First-principles data

| crystal | system | theory | remark | result |
|---|---|---|---|---|
| the aqueous cleavage of the Ge-H bond of GeH(GeH3)(OH)-H (a cluster model of germanium) by HF2⁻ | 3 further explicit waters, etchant at 1 mol/L, an alternative to the lowest path found, associative path | r²SCAN-D4/SMD//B3LYP-D4 | this method missed its lab check; rough, as a constrained structure stands in for a saddle; ωB97M-V's barriers for Ge and SiGe are far above those from measured etch rates | overall free-energy barrier ΔG‡ (25 °C, largest climb from the reactants or any earlier minimum) 101.1 kJ mol⁻¹ |
| breaking of the silicon-silicon bond in SiH(SiH3)F-SiH3 (a molecular model of silicon) by liquid water | 3 further explicit waters, in pure water, an alternative to the lowest path found, associative path | r²SCAN-D4/SMD//B3LYP-D4 | this method missed its lab check | overall free-energy barrier ΔG‡ (25 °C, largest climb from the reactants or any earlier minimum) 91.8 kJ mol⁻¹ |
| HF/H3O⁺ pathway for Si–N cleavage of the SiO_xN_y model cluster Si(OSiH3)(NH2)2-NHSiH3 in water | 3 further explicit waters, etchant at 1 mol/L, its parts already together, an alternative to the lowest path found, associative path | PBE0-D3(BJ)/SMD//B3LYP-D4 | this method missed its lab check; ωB97M-V's Si-N barriers are far below those from measured etch rates | overall free-energy barrier ΔG‡ (25 °C, largest climb from the reactants or any earlier minimum) 25.9 kJ mol⁻¹ |
| aqueous cleavage of the Ga-O bond of Ga(OH)2(H2O)-OSi(OH)3 (a cluster model of a silicate of Ga) by water | 3 further explicit waters, in pure water, hydrolysis | PBE0-D3(BJ)/SMD//B3LYP-D4 | this method missed its lab check; rough, as its top isn't a saddle; the metal has fewer neighbors than in many solids, so may react far more easily than its film; the metal may hold too few waters; ωB97M-V's barriers on metals are below measured ones; forms with a further bridge, which can be much lower, were left out | overall free-energy barrier ΔG‡ (25 °C, largest climb from the reactants or any earlier minimum) 33.3 kJ mol⁻¹; base-10 logarithm of the per-bond Eyring rate (s⁻¹) in neat water at 25 °C 7.0 |
| the aqueous oxidation of the Si-Ge bond of Si(SiH3)2(OH)-GeH3 (a cluster model of SiGe) by HO2⁻ | 3 further explicit waters, etchant at 1 mol/L, multistep oxidation | ωB97M-V/SMD//B3LYP-D4 | this method missed its lab check; ωB97M-V's barriers for Ge and SiGe are far above those from measured etch rates | overall free-energy barrier ΔG‡ (25 °C, largest climb from the reactants or any earlier minimum) 22.6 kJ mol⁻¹; base-10 logarithm of the per-bond Eyring rate in s⁻¹ at 25 °C and an etchant concentration of 1 mol L⁻¹ 8.8 |
| HF/H3O⁺ pathway for Si–N cleavage of the SiO_xN_y model cluster Si(OSiH3)2(OH)-NHSiH3 in water | 3 further explicit waters, etchant at 1 mol/L, its parts already together, associative path | r²SCAN-D4/SMD//B3LYP-D4 | this method missed its lab check; ωB97M-V's Si-N barriers are far below those from measured etch rates | overall free-energy barrier ΔG‡ (25 °C, largest climb from the reactants or any earlier minimum) 29.6 kJ mol⁻¹; decadic logarithm of the Eyring–Polanyi rate per bond in s⁻¹ at 25 °C with the pre-formed etchant complex at 1 mol dm⁻³ 7.6 |
| aqueous cleavage of the Si-Si bond of SiH3-SiH3 (a cluster model of silicon) by HF with H3O⁺ | 3 further explicit waters, etchant at 1 mol/L, its parts already together, direct path with no adduct | r²SCAN-D4/SMD//B3LYP-D4 | this method missed its lab check | overall free-energy barrier ΔG‡ (25 °C, largest climb from the reactants or any earlier minimum) 133.5 kJ mol⁻¹; decadic logarithm of the Eyring–Polanyi rate per bond in s⁻¹ at 25 °C with the pre-formed etchant complex at 1 mol dm⁻³ -10.6 |
| HF attack on a Si(GeH3)2(OH)-GeH3 cluster representing SiGe with Si–Ge bond rupture in aqueous medium | 3 further explicit waters, etchant at 1 mol/L, associative path | r²SCAN-D4/SMD//B3LYP-D4 | this method missed its lab check; ωB97M-V's barriers for Ge and SiGe are far above those from measured etch rates | overall free-energy barrier ΔG‡ (25 °C, largest climb from the reactants or any earlier minimum) 73.6 kJ mol⁻¹; base-10 logarithm of the per-bond Eyring rate in s⁻¹ at 25 °C and an etchant concentration of 1 mol L⁻¹ -0.1 |
| H3PO4 attack on an InCl2(H2O)-SbH2 cluster representing InSb with In–Sb bond rupture in aqueous medium | 3 further explicit waters, etchant at 1 mol/L, a path on which the metal first binds the new group | r²SCAN-D4/SMD//B3LYP-D4 | this method missed its lab check; the metal has fewer neighbors than in many solids, so may react far more easily than its film; the metal may hold too few waters; ωB97M-V's barriers on metals are below measured ones | overall free-energy barrier ΔG‡ (25 °C, largest climb from the reactants or any earlier minimum) 99.0 kJ mol⁻¹; base-10 logarithm of the per-bond Eyring rate in s⁻¹ at 25 °C and an etchant concentration of 1 mol L⁻¹ -4.5 |
| the aqueous cleavage of the In-O bond of In(OH)2(H2O)-OSn(OH)3 (a cluster model of an oxide of In, Ga, Zn or Sn, such as IGZO or ITO) by acid hydrolysis with H3O⁺ | 3 further explicit waters, etchant at 1 mol/L, hydrolysis | r²SCAN-D4/SMD//B3LYP-D4 | this method missed its lab check; the metal has fewer neighbors than in many solids, so may react far more easily than its film; the metal may hold too few waters; ωB97M-V's barriers on metals are below measured ones; forms with a further bridge, which can be much lower, were left out | overall free-energy barrier ΔG‡ (25 °C, largest climb from the reactants or any earlier minimum) 46.0 kJ mol⁻¹; base-10 logarithm of the per-bond Eyring rate in s⁻¹ at 25 °C and an etchant concentration of 1 mol L⁻¹ 4.7 |
| aqueous-phase scission of the tin–oxygen bond in Sn(OH)3-OSn(OH)3 (a molecular model for SnO2) by the OH⁻ ion | 6 further explicit waters, etchant at 1 mol/L, hydrolysis | PBE0-D3(BJ)/SMD//B3LYP-D4 | this method missed its lab check; rough, as its top isn't a saddle; the metal has fewer neighbors than in many solids, so may react far more easily than its film; the metal may hold too few waters; ωB97M-V's barriers on metals are below measured ones; forms with a further bridge, which can be much lower, were left out | overall free-energy barrier ΔG‡ (25 °C, largest climb from the reactants or any earlier minimum) 28.7 kJ mol⁻¹; base-10 logarithm of the per-bond Eyring rate in s⁻¹ at 25 °C and an etchant concentration of 1 mol L⁻¹ 7.8 |
| the aqueous cleavage of the Si-Si bond of SiH(OH)2-SiH3 (a cluster model of silicon) by HF | 3 further explicit waters, etchant at 1 mol/L, associative path | ωB97M-V/C-PCM//B3LYP-D4 | this method missed its lab check | overall free-energy barrier ΔG‡ (25 °C, largest climb from the reactants or any earlier minimum) 75.6 kJ mol⁻¹; base-10 logarithm of the per-bond Eyring rate in s⁻¹ at 25 °C and an etchant concentration of 1 mol L⁻¹ -0.5 |
| silicon nitride wet-etch step in which aqueous H3O⁺ breaks the Si-N bond of the model cluster Si(NH2)(OH)2-NH2 by acid hydrolysis | 3 further explicit waters, etchant at 1 mol/L, an alternative to the lowest path found, associative path | ωB97M-V/C-PCM//B3LYP-D4 | this method missed its lab check; ωB97M-V's Si-N barriers are far below those from measured etch rates | overall free-energy barrier ΔG‡ (25 °C, largest climb from the reactants or any earlier minimum) 27.5 kJ mol⁻¹ |
| Ge-Si bond oxidation in an aqueous medium with HO2⁻ as the oxidant (SiGe represented by a Ge(SiH3)2F-SiH3 cluster) | 3 further explicit waters, etchant at 1 mol/L, an alternative to the lowest path found, multistep oxidation | ωB97M-V/SMD//B3LYP-D4 | this method missed its lab check; rough, as a constrained structure stands in for a saddle; ωB97M-V's barriers for Ge and SiGe are far above those from measured etch rates | overall free-energy barrier ΔG‡ (25 °C, largest climb from the reactants or any earlier minimum) 40.6 kJ mol⁻¹ |
| oxidative reaction between the HO2⁻ ion and the Ge–H bond of GeH(SiH3)(OH)–H (model cluster for SiGe) in aqueous medium | 3 further explicit waters, etchant at 1 mol/L, multistep oxidation | PBE0-D3(BJ)/SMD//B3LYP-D4 | this method missed its lab check; ωB97M-V's barriers for Ge and SiGe are far above those from measured etch rates | overall free-energy barrier ΔG‡ (25 °C, largest climb from the reactants or any earlier minimum) 100.1 kJ mol⁻¹; base-10 logarithm of the per-bond Eyring rate in s⁻¹ at 25 °C and an etchant concentration of 1 mol L⁻¹ -4.7 |
| the aqueous cleavage of the Si-C bond of Si(OH)2F-CH2SiH3 (a cluster model of SiC or SiCO) by OH⁻ | 3 further explicit waters, etchant at 1 mol/L, associative path | DLPNO-CCSD(T)/CBS//B3LYP-D4 plus ωB97M-V/SMD solvation | this method missed its lab check | overall free-energy barrier ΔG‡ (25 °C, largest climb from the reactants or any earlier minimum) 116.3 kJ mol⁻¹; base-10 logarithm of the per-bond Eyring rate in s⁻¹ at 25 °C and an etchant concentration of 1 mol L⁻¹ -7.6 |
| the aqueous cleavage of the Si-F bond of Si(OSiH3)3-F (a cluster model of fluorinated SiO2) by NH3 | 3 further explicit waters, etchant at 1 mol/L, associative path | LC-ωPBE-D3(BJ)/SMD//B3LYP-D4 | this method missed its lab check | overall free-energy barrier ΔG‡ (25 °C, largest climb from the reactants or any earlier minimum) 89.2 kJ mol⁻¹; base-10 logarithm of the per-bond Eyring rate in s⁻¹ at 25 °C and an etchant concentration of 1 mol L⁻¹ -2.8 |
| the aqueous cleavage of the Si-O bond of SiH(OH)2-OSiH3 (a cluster model of hydrogen silsesquioxane) by HF with H3O⁺ | 3 further explicit waters, etchant at 1 mol/L, its parts already together, associative path | PBE0-D3(BJ)/SMD//B3LYP-D4 | this method missed its lab check | overall free-energy barrier ΔG‡ (25 °C, largest climb from the reactants or any earlier minimum) 62.4 kJ mol⁻¹; decadic logarithm of the Eyring–Polanyi rate per bond in s⁻¹ at 25 °C with the pre-formed etchant complex at 1 mol dm⁻³ 1.9 |
| reaction of aqueous HF with Ge(SiH3)(OH)2-H (a cluster model of SiGe) that breaks the Ge-H bond | 3 further explicit waters, etchant at 1 mol/L, direct path with no adduct | LC-ωPBE-D3(BJ)/SMD//B3LYP-D4 | this method missed its lab check; a lower path may exist; ωB97M-V's barriers for Ge and SiGe are far above those from measured etch rates | overall free-energy barrier ΔG‡ (25 °C, largest climb from the reactants or any earlier minimum) 121.1 kJ mol⁻¹; base-10 logarithm of the per-bond Eyring rate in s⁻¹ at 25 °C and an etchant concentration of 1 mol L⁻¹ -8.4 |
| Si-N bond breaking by H2O in the water-solvated Si(OH)3-NHCH3 cluster model of SiCN | 3 further explicit waters, in pure water, associative path | LC-ωPBE-D3(BJ)/SMD//B3LYP-D4 | this method missed its lab check; ωB97M-V's Si-N barriers are far below those from measured etch rates | overall free-energy barrier ΔG‡ (25 °C, largest climb from the reactants or any earlier minimum) 49.1 kJ mol⁻¹; base-10 logarithm of the per-bond Eyring rate (s⁻¹) in neat water at 25 °C 4.2 |
| H2SO4 attack on a Si(OSiH3)(OH)2-OSiH3 cluster representing SiO2 with Si–O bond rupture in aqueous medium | 3 further explicit waters, etchant at 1 mol/L, its parts already together, an alternative to the lowest path found, associative path | LC-ωPBE-D3(BJ)/SMD//B3LYP-D4 | this method missed its lab check | overall free-energy barrier ΔG‡ (25 °C, largest climb from the reactants or any earlier minimum) 87.9 kJ mol⁻¹ |
| the aqueous cleavage of the Si-O bond of Si(OH)3-OZr(OH)3 (a cluster model of a silicate of Zr) by acid hydrolysis with H3O⁺ | 3 further explicit waters, etchant at 1 mol/L, associative path | PBE0-D3(BJ)/SMD//B3LYP-D4 | this method missed its lab check; the metal has fewer neighbors than in many solids, so may react far more easily than its film; the metal may hold too few waters; forms with a further bridge, which can be much lower, were left out | overall free-energy barrier ΔG‡ (25 °C, largest climb from the reactants or any earlier minimum) 77.6 kJ mol⁻¹; base-10 logarithm of the per-bond Eyring rate in s⁻¹ at 25 °C and an etchant concentration of 1 mol L⁻¹ -0.8 |
| aqueous cleavage of the Si-Cl bond of Si(SiH3)3-Cl (a cluster model of silicon after a halogen's etch) by HO2⁻ (keeping its O-O bond) | 3 further explicit waters, etchant at 1 mol/L, an alternative to the lowest path found, associative path | ωB97M-V/SMD//B3LYP-D4 | this method missed its lab check; rough, as a constrained structure stands in for a saddle | overall free-energy barrier ΔG‡ (25 °C, largest climb from the reactants or any earlier minimum) 39.8 kJ mol⁻¹ |
| the aqueous cleavage of the Si-C bond of Si(OSiH3)(OH)2-CH3 (a cluster model of a low-k organosilicate) by water | 3 further explicit waters, in pure water, a second alternative to the lowest path found, dissociative path | r²SCAN-D4/SMD//B3LYP-D4 | this method missed its lab check; rough, as a constrained structure stands in for a saddle | overall free-energy barrier ΔG‡ (25 °C, largest climb from the reactants or any earlier minimum) 186.3 kJ mol⁻¹ |